DFT results

harmonic transition-state theory on RPBE//rev-vdW-DF2 run on the reaction Ru(CH2CHCHCH2)(CO)3* → Ru(CO)3* + CH2CHCHCH2* on Ru(0001) precovered with 1.9 CH2CHCHCH2 per nm², 1.59 nm² cell (remark: a ligand is bound by another atom than usual; may be too fast, as any rise to the separated fragments isn't counted) finished: 200 °C forward rate constant, log10(k/s⁻¹) = 2.6, 300 °C forward rate constant, log10(k/s⁻¹) = 4.4, 400 °C forward rate constant, log10(k/s⁻¹) = 5.7
harmonic transition-state theory on RPBE//rev-vdW-DF2 run on reaction Rh(cod)(Cp)* → Rh(cyclo[CCHCHCHCH])(cod)* + H* on Rh(111) precovered with 7.6 CO per nm², 1.57 nm² cell, cod: 1,5-cyclooctadiene (remark: may be too fast, as any rise to the separated fragments isn't counted; the reactant is unbound in this method, so this means little) finished: 200 °C forward rate constant, log10(k/s⁻¹) = 5.3, 300 °C forward rate constant, log10(k/s⁻¹) = 6.8, 400 °C forward rate constant, log10(k/s⁻¹) = 7.8
harmonic transition-state theory on optB88-vdW//rev-vdW-DF2 run on reaction Ir(cod)(Cp)* + O* → Ir(cyclo[CCHCHCHCH])(cod)* + OH* on Ir(111) precovered with 7.4 O per nm², 1.61 nm² cell, cod: 1,5-cyclooctadiene (remark: the same calculation in rev-vdW-DF2 missed its lab check on clean surfaces' barriers; a lower path, on which other bonds change too, may exist; may be too fast, as any rise to the separated fragments isn't counted) finished: common logarithm of the rate constant of the forward reaction in s⁻¹ per site, at 200 °C and unit coverages = 6.1, common logarithm of the rate constant of the forward reaction in s⁻¹ per site, at 300 °C and unit coverages = 7.3, common logarithm of the rate constant of the forward reaction in s⁻¹ per site, at 400 °C and unit coverages = 8.2
harmonic transition-state theory on RPBE//rev-vdW-DF2 run on bond-breaking step HCO* → CH* + O* on oxygen-precovered molybdenum (110), 10.7 O nm⁻², 1.12 nm² cell (remark: the layer has a lower arrangement that the search missed) finished: 200 °C forward rate constant, log10(k/s⁻¹) = 6.2, 300 °C forward rate constant, log10(k/s⁻¹) = 7.3, 400 °C forward rate constant, log10(k/s⁻¹) = 8.1, log10 of the reverse rate coefficient in s⁻¹ per surface site at 300 °C, for unit coverages of the reacting species = -3.8